Calculated properties

Task: estimate the result of a mean-field microkinetic model on rev-vdW-DF2 (worse than guessing on published processes) for Ir thermal ALD (CpIr(CH2CHCHCH2)/purge/HCOOH/purge) on Ir(100) (doses: 10 Pa for 2 s then 100 Pa for 10 s, with 5 s purges) (remark: this model missed its lab check; the model has no sink for the precursor's carbon, so any that stays limits growth; no growth of Ir, with solid C favoured; that may be false, as this functional puts deposition too far uphill; a gap in growth may be false, as a full layer can jam in the model).
Answer: net Ir growth per cycle (400 °C) 0.086 atoms/nm²